Simulation summary

Within r2SCAN, Ti4AlSnC2 [P-6m2] is found to have an absorption cross section per particle volume (C_abs/V) for a small sphere immersed in water, 400 to 700 nm of 13 μm²/μm³ and an absorption cross section per particle volume (C_abs/V) for a small sphere immersed in water, 700 to 1350 nm of 5.7 μm²/μm³.

PtCu₂Au₂ [Cmmm] was studied in r2SCAN, where its absorption cross section per particle volume (C_abs/V) for a small sphere immersed in water, 400 to 700 nm equals 20 μm²/μm³ and its absorption cross section per particle volume (C_abs/V) for a small sphere immersed in water, 700 to 1350 nm equals 4.9 μm²/μm³.

LaCu₂AlSi [P4/nmm] was studied in r2SCAN, where its absorption cross section per particle volume (C_abs/V) for a small sphere immersed in water, 400 to 700 nm equals 17 μm²/μm³ and its absorption cross section per particle volume (C_abs/V) for a small sphere immersed in water, 700 to 1350 nm equals 8.5 μm²/μm³.

Within r2SCAN, Hf8C4N [R-3m] is found to have an absorption cross section per particle volume (C_abs/V) for a small sphere immersed in water, 400 to 700 nm of 18 μm²/μm³ and an absorption cross section per particle volume (C_abs/V) for a small sphere immersed in water, 700 to 1350 nm of 7.5 μm²/μm³.

ScFeCoB₂ [I4̄m2] was studied in r2SCAN, where its absorption cross section per particle volume (C_abs/V) for a small sphere immersed in water, 400 to 700 nm equals 15 μm²/μm³ and its absorption cross section per particle volume (C_abs/V) for a small sphere immersed in water, 700 to 1350 nm equals 4.5 μm²/μm³.

Within r2SCAN, Sr₂NiAs₂ [C2/m] is found to have an absorption cross section per particle volume (C_abs/V) for a small sphere immersed in water, 400 to 700 nm of 19 μm²/μm³ and an absorption cross section per particle volume (C_abs/V) for a small sphere immersed in water, 700 to 1350 nm of 6.5 μm²/μm³.

Within r2SCAN, YAg3Al [P21/m] is found to have an absorption cross section per particle volume (C_abs/V) for a small sphere immersed in water, 400 to 700 nm of 23 μm²/μm³ and an absorption cross section per particle volume (C_abs/V) for a small sphere immersed in water, 700 to 1350 nm of 4.3 μm²/μm³.

ScHfNi₂ [Amm2] was studied in r2SCAN, where its absorption cross section per particle volume (C_abs/V) for a small sphere immersed in water, 400 to 700 nm equals 16 μm²/μm³ and its absorption cross section per particle volume (C_abs/V) for a small sphere immersed in water, 700 to 1350 nm equals 5.6 μm²/μm³.

ZrIrIn [P6̄2m] was studied in r2SCAN, where its absorption cross section per particle volume (C_abs/V) for a small sphere immersed in water, 400 to 700 nm equals 8.5 μm²/μm³ and its absorption cross section per particle volume (C_abs/V) for a small sphere immersed in water, 700 to 1350 nm equals 4.4 μm²/μm³.

Within r2SCAN, Y₄Rh₂In₅ [P2/m] is found to have an absorption cross section per particle volume (C_abs/V) for a small sphere immersed in water, 400 to 700 nm of 21 μm²/μm³ and an absorption cross section per particle volume (C_abs/V) for a small sphere immersed in water, 700 to 1350 nm of 4.4 μm²/μm³.

Within r2SCAN, CaMg₃In₄ [P4/mmm] is found to have an absorption cross section per particle volume (C_abs/V) for a small sphere immersed in water, 400 to 700 nm of 13 μm²/μm³ and an absorption cross section per particle volume (C_abs/V) for a small sphere immersed in water, 700 to 1350 nm of 1.5 μm²/μm³.

Ta₃Pt₅ [P4/mmm] was studied in r2SCAN, where its absorption cross section per particle volume (C_abs/V) for a small sphere immersed in water, 400 to 700 nm equals 6.5 μm²/μm³ and its absorption cross section per particle volume (C_abs/V) for a small sphere immersed in water, 700 to 1350 nm equals 5.4 μm²/μm³.

Ti₃TaRh₂ [P4/mmm] was studied in r2SCAN, where its absorption cross section per particle volume (C_abs/V) for a small sphere immersed in water, 400 to 700 nm equals 13 μm²/μm³ and its absorption cross section per particle volume (C_abs/V) for a small sphere immersed in water, 700 to 1350 nm equals 4.2 μm²/μm³.

Y2PdSn3 [Cm] was studied in r2SCAN, where its absorption cross section per particle volume (C_abs/V) for a small sphere immersed in water, 400 to 700 nm equals 14 μm²/μm³ and its absorption cross section per particle volume (C_abs/V) for a small sphere immersed in water, 700 to 1350 nm equals 5.5 μm²/μm³.

ZrRuAl₅ [P4/mmm] was studied in r2SCAN, where its absorption cross section per particle volume (C_abs/V) for a small sphere immersed in water, 400 to 700 nm equals 16 μm²/μm³ and its absorption cross section per particle volume (C_abs/V) for a small sphere immersed in water, 700 to 1350 nm equals 8.1 μm²/μm³.

Within r2SCAN, BaOs2P2 [I4/mmm] is found to have an absorption cross section per particle volume (C_abs/V) for a small sphere immersed in water, 400 to 700 nm of 17 μm²/μm³ and an absorption cross section per particle volume (C_abs/V) for a small sphere immersed in water, 700 to 1350 nm of 5.2 μm²/μm³.

Within r2SCAN+rVV10, Sr4AuBi2Sb2 [C2/m] is found to have an absorption cross section per particle volume (C_abs/V) for a small sphere immersed in water, 400 to 700 nm of 12 μm²/μm³ and an absorption cross section per particle volume (C_abs/V) for a small sphere immersed in water, 700 to 1350 nm of 2.3 μm²/μm³.

Within r2SCAN, NiRh₃Ga₄ [Fmmm] is found to have an absorption cross section per particle volume (C_abs/V) for a small sphere immersed in water, 400 to 700 nm of 18 μm²/μm³ and an absorption cross section per particle volume (C_abs/V) for a small sphere immersed in water, 700 to 1350 nm of 7.1 μm²/μm³.

Li3Pt2P [I41/amd] was studied in r2SCAN, where its absorption cross section per particle volume (C_abs/V) for a small sphere immersed in water, 400 to 700 nm equals 13 μm²/μm³ and its absorption cross section per particle volume (C_abs/V) for a small sphere immersed in water, 700 to 1350 nm equals 7.3 μm²/μm³.

Within r2SCAN, Ti₂Ir₃In [P4/mmm] is found to have an absorption cross section per particle volume (C_abs/V) for a small sphere immersed in water, 400 to 700 nm of 10 μm²/μm³ and an absorption cross section per particle volume (C_abs/V) for a small sphere immersed in water, 700 to 1350 nm of 3.6 μm²/μm³.

TmPtAs [P6₃/mmc] was studied in r2SCAN, where its absorption cross section per particle volume (C_abs/V) for a small sphere immersed in water, 400 to 700 nm equals 16 μm²/μm³ and its absorption cross section per particle volume (C_abs/V) for a small sphere immersed in water, 700 to 1350 nm equals 6.1 μm²/μm³.

ErIrGe [Pnma] was studied in r2SCAN, where its absorption cross section per particle volume (C_abs/V) for a small sphere immersed in water, 400 to 700 nm equals 12 μm²/μm³ and its absorption cross section per particle volume (C_abs/V) for a small sphere immersed in water, 700 to 1350 nm equals 5.3 μm²/μm³.

Y₄AuC₂S [P6̄m2] was studied in r2SCAN, where its absorption cross section per particle volume (C_abs/V) for a small sphere immersed in water, 400 to 700 nm equals 15 μm²/μm³ and its absorption cross section per particle volume (C_abs/V) for a small sphere immersed in water, 700 to 1350 nm equals 3.9 μm²/μm³.

BaGeSb [P-6m2] was studied in r2SCAN+rVV10, where its absorption cross section per particle volume (C_abs/V) for a small sphere immersed in water, 400 to 700 nm equals 11 μm²/μm³ and its absorption cross section per particle volume (C_abs/V) for a small sphere immersed in water, 700 to 1350 nm equals 12 μm²/μm³.